Simulation summary

- oxygen-vacancy–sulfur complex near the amorphous SiO2/amorphous InGaZnO4 interface (model no. 2), 6.6 Å deep in a-InGaZnO4, measured from interface 1: HSE06 (remark: one site in one model; a nearby site is lower; a lower state of another sort isn't counted; a lower structure may be missing; not checked against measurements) passivation reaction energy (negative if exothermic) exchanging atoms with orthorhombic S8 (Fermi level at mid-gap of amorphous InGaZnO4) -0.90 eV, passivation energy, H2S in and H2 out, exothermic < 0, Fermi level at amorphous InGaZnO4 mid-gap -0.47 eV
- amorphous InGaZnO4 cooled from the melt at 3 K/ps, O atom (of a hydroxyl; neighbours Zn at 2.13 Å (which has 5 O), In at 2.21 Å (5 O), In at 2.49 Å (6 O); H at 0.970 Å; 0.97 Å from the defect) at interstitial H (charge +1; as a hydroxyl; nearest metals Zn at 2.4 Å, Zn at 2.5 Å, In at 2.6 Å, In at 2.8 Å and Ga at 3.3 Å): HSE06 on r2SCAN geometries (remark: such values missed their lab check; a learned potential made the glass) ¹⁷O C_Q -5.86 MHz, asymmetry parameter η of the electric field gradient tensor 0.23